{"formula": "LiNbO3-type zinc metatitanate", "sg": "R3c, #161", "case": "Ir dopant on a Ti site (Ir(Ti)), substituted fraction x = 1/8", "xc": "r2SCAN+rVV10", "remark": "doubtful: differences from other cells or methods may come from unequal k-meshes, smearings or other settings", "highest spin magnetic moment among all atomic sites [μB]": 0.539}
{"formula": "lithium calcium silver chloride LiCa2AgCl6", "sg": "R3, #146", "case": "neutral Ca vacancy (V(Ca)) (site 2 of 2), supercell of 30 atoms", "xc": "LDA", "highest spin magnetic moment among all atomic sites [μB]": 0.000}
{"formula": "CoPtF6", "sg": "R-3", "case": "(10-10) surface, 4.3 Å film", "xc": "HSE06", "highest spin magnetic moment among all atomic sites [μB]": 3.232}
{"formula": "β1-potassium hexafluorouranate(IV)", "xc": "PBEsol+SOC", "remark": "doubtful: the moment doesn't fit the electron count, so bands are partly filled on this k-mesh", "highest spin magnetic moment among all atomic sites [μB]": 1.565, "magnitude of the largest atomic orbital magnetic moment [μB]": 2.900}
{"formula": "molybdenum indium oxide MoInO4", "sg": "Cmmm, #65", "xc": "rVV10", "highest spin magnetic moment among all atomic sites [μB]": 0.897}
{"formula": "NiAsO4", "sg": "I41md", "xc": "TM", "highest spin magnetic moment among all atomic sites [μB]": 0.920}
{"formula": "KGdPdO3", "sg": "C2/m", "case": "(100) surface, 12.5 Å film", "xc": "r2SCAN", "highest spin magnetic moment among all atomic sites [μB]": 6.748}
{"formula": "Cs2MoCl4I2", "sg": "I4/mmm, #139", "xc": "r2SCAN+rVV10", "highest spin magnetic moment among all atomic sites [μB]": 1.496}
{"formula": "cadmium manganese oxide Cd2Mn3O8", "sg": "C2/m, #12", "case": "(110) face, film 5.0 angstroms in thickness", "xc": "HSE06", "remark": "not the ground state", "highest spin magnetic moment among all atomic sites [μB]": 2.821}
{"formula": "Ba3RhC3N3", "sg": "P63/m, #176", "case": "Al dopant on a C site (Al(C)), substituted fraction x = 1/12", "xc": "HLE16", "highest spin magnetic moment among all atomic sites [μB]": 0.095}
{"formula": "titanium vanadium tin sulfide Ti2VSn2S10", "sg": "C2/m, #12", "case": "isolated sheet, 2-layer", "xc": "r2SCAN+D3(BJ)", "highest spin magnetic moment among all atomic sites [μB]": 1.048}
{"formula": "KMoPO5Cl", "sg": "P4/nmm", "case": "Se substituting for P, 1 in 4", "xc": "r2SCAN+D3(BJ)-ATM", "remark": "doubtful: the result may have an error that comes from the set-up or the analysis", "highest spin magnetic moment among all atomic sites [μB]": 0.494}